Computed values

tetragonal CoGa8Lu2 (P4/mmm), gallium-site aluminum (Al_Ga) (site 1 of 3), 12.5% Al doping | PBEsol | electronic density of states near the Fermi level (within about 0.4 eV): 0.347 states/eV per atom
rhombohedral SSeTlYb (R3m) | r2SCAN | electronic density of states near the Fermi level (within about 0.4 eV): 1.261 states/eV per atom
cubic Co3NiSi8 (Pm-3m), neutral missing cobalt atom (V_Co), cell size N_atoms = 24 | LDA | electronic density of states near the Fermi level (within about 0.4 eV): 0.275 states/eV per atom
hcp osmium, substitutional silver dopant (Ag_Os), +1.5% equibiaxial strain parallel to (0001), Ag doping level 4.17% | PBEsol | electronic density of states near the Fermi level (within about 0.4 eV): 0.663 states/eV per atom